DFT results

compound  space group  functional  result  experimental value
D022 VAl3  I4/mmm  r²SCAN  unit-cell parameter a 3.744 Å; c-axis length 8.241 Å; density ρ 3.791 g/cm^3; mean nearest-neighbour (NN) spacing 2.648 Å  a = 3.78, c = 8.322 Å (tetragonal)
ordered Hg$_{0.5}$Zn$_{0.5}$S  Pna2$_{1}$, no. 33  HLE16  electron effective mass m* 0.22 mₑ  -